Calculated properties

the gas-phase dissociative electron attachment e⁻ + IrO2Br → IrOBr⁻ + O by PBE0-D3(BJ)//ωB97X-D3(BJ) (remark: not checked against measurements; a ground state's spin is unsure) -> thermochemical threshold energy at 0 K 2.22 eV
solid C3H6Cl6Ge3 (SMILES [Cl][Ge]1([Cl])[CH2][Ge]([Cl])([Cl])[CH2][Ge]([Cl])([Cl])[CH2]1), molecular crystal, space group P-1, 2 formula units per primitive cell, hypothetical packing copied from the Si analogue by r2SCAN+rVV10//rev-vdW-DF2 (remark: the same calculation in rev-vdW-DF2 missed its lab check on differences between like compounds) -> static sublimation energy (no vibrations) 116.7 kJ/mol, sublimation enthalpy at 298 K 112.1 kJ/mol
an isolated pair of neutral Be and Au atoms, lowest electronic state found, relative to the separate atoms by scalar-relativistic CCSD(T) (remark: not checked against measurements) -> interaction energy (0.15 Å apart) 9143.3 eV, interaction energy (0.2 Å apart) 5055.7 eV, interaction energy (0.25 Å apart) 3109.0 eV, interaction energy (0.3 Å apart) 2049.8 eV, interaction energy (0.35 Å apart) 1401.1 eV, interaction energy (0.4 Å apart) 980.9 eV
AlN(10-10), with one NH2 on each top Al and one H on each top N, band of the scissor of NH2 bonded to Al (4 modes per cell) at the reacting site after the step N-H* + HfCl4 → N-HfCl3* + HCl, 0.9 nm² cell by r2SCAN+rVV10 (remark: not checked against measurements; noisy force constants; the product may have lower forms) -> infrared intensity (per cell, field normal to the surface) 39 km/mol
the reaction CH3C(CH)CH2* → CH3C(CH)CH* + H* on Al/Rh-terminated RhAl(110) by harmonic transition-state theory on optB88-vdW//rev-vdW-DF2 (remark: the same calculation in rev-vdW-DF2 missed its lab check on barriers) -> log10 of the forward rate constant in s⁻¹ (200 °C) 8.0, log10 of the forward rate constant in s⁻¹ (300 °C) 9.0, log10 of the forward rate constant in s⁻¹ (400 °C) 9.6, log10 of the backward rate constant in s⁻¹ (300 °C, per site at unit coverages) 9.2
cubic GaAs, O replacing As (O_As), charge 0, spin 1/2, about C3v symmetry, nucleus: As with 4 Ga at 2.45 to 2.46 Å, 10.08 Å from the atom with the most spin, mean of 3 alike by HSE06 (remark: this charge is never the stable one; the isotropic part lacks core polarization; in a test radical the isotropic part was over 25% off the all-electron value) -> isotropic ⁷⁵As hyperfine coupling a 8.34 MHz, axial ⁷⁵As hyperfine coupling b (A∥ = a + 2b) -0.22 MHz
Mg-substituted polar orthorhombic HfO2 with Mg on 9.38% of cation sites and 4.69% of the O sites vacant to compensate it, stress-free, one quasi-random Hf29Mg3O61 cell by r²SCAN (remark: not checked against measurements) -> lattice constant a 5.204 Å, lattice constant b 5.032 Å, lattice constant c 5.064 Å
Al3Sc (space group Pm-3m), Ga replacing Al at an intrinsic superlattice stacking fault with (111) fault plane, with a shift of 1/3[-1-12] by RPBE on r2SCAN geometries (remark: not checked against measurements) -> segregation energy (on the site nearest the fault plane, negative if bound) -0.010 eV
amorphous InGaZnO4, O atom (neighbours Zn at 2.04 Å (which has 4 O), In at 2.08 Å (4 O), In at 2.29 Å (6 O), In at 2.45 Å (5 O); 2.83 Å from the defect) at an O vacancy holding one H (charge +1; as H on metal; the missing O was bonded to 1 In and 2 Zn; nearest metals Zn at 2.0 Å, In at 2.1 Å, Zn at 2.3 Å, Ga at 2.8 Å and Ga at 3.0 Å) by r²SCAN (remark: such values missed their lab check; a learned potential made the glass) -> quadrupole coupling C_Q of ¹⁷O 3.15 MHz, field-gradient asymmetry η 0.64
reaction [In(H2O)6]³⁺ + C2H7NO ⇌ [In(C2H7NO)(H2O)4]³⁺ + 2 H2O in aqueous solution, ligand, in any protonation state: ethanolamine by DLPNO-CCSD(T)/CBS//B3LYP-D4 plus ωB97M-V/SMD solvation with no outer waters (remark: the same calculation in ωB97M-V/SMD missed its lab check; the method's mean absolute error on like measurements is 9.5 log units) -> log10 of the binding constant at 25 °C 9.7
α-Ga2O3 (space group R-3c), interstitial Fe, with the pure elements as reservoirs by r2SCAN with HSE06 band edges (remark: a lower state may be missing; an unsure finite-size correction; not checked against measurements) -> formation energy with Fermi level in mid gap 0.96 eV, most stable charge with Fermi level in mid gap 3 e
β-Si3N4(0001) with 6.0 F and 6.0 NH per nm², after replacing 1.3 N per nm² by 3 F each, 1.50 nm² cell by HSE06//r2SCAN+rVV10 (remark: a rebuilt layer, which a real surface needn't reach) -> shift of the vacuum level from the unmodified surface (against the potential deep in the slab) 0.44 eV
α-cristobalite SiO2(101) with 4.9 single silanols per nm², surface O atom (bonded to Si, and to W of the adsorbate; 0.1 Å above the adsorbate-free surface's top heavy atom) beside the adsorbed product of the step O-WF5* + H2O → O-WF4(OH)* + HF (earlier: WF6 binds at O-H and loses F as HF), coverage 0.61 per nm² by r2SCAN on r2SCAN+rVV10 geometries (remark: the product may have lower forms) -> Bader charge of O (ground state) -1.32 e, Bader charge of O (with the core hole, counting its charge) -0.80 e
La on Si's site in a stack of amorphous SiO2 between W(110) electrodes with 1.8 more O per nm², 3.0 Å from the electrode's outer plane at interface 1, at a site bonded to 4 O, 8.8×10¹³ per cm² by PBEsol (remark: one site in one model; the defect moves or rebonds away from this site; includes another atom's leaving its site) -> number of Bader electrons that the electrode gains from the defect -0.37, Bader charge of the La atom 2.06 e
the gas-phase reaction HfCl3(O2CH) → HfHCl3 + CO2 by transition-state theory on PBE0-D3(BJ) (remark: not checked against measurements; the saddle lies below the separated products) -> log10 of the high-pressure rate constant in s⁻¹ (200 °C) -6.0, log10 of the high-pressure rate constant in s⁻¹ (300 °C) -2.6, log10 of the high-pressure rate constant in s⁻¹ (400 °C) -0.2
H at an interstitial site in amorphous In-Zn oxide (In:Zn = 1:3 at. ratio), 153-atom sample no. 4, Fermi level at the conduction band minimum, against ½H2 by r²SCAN (remark: a learned potential made the glass; not checked against measurements) -> formation energy at the most stable site (charge +1) -1.09 eV, formation energy at the most stable site (charge -1, counting only the hydride at -1) 1.22 eV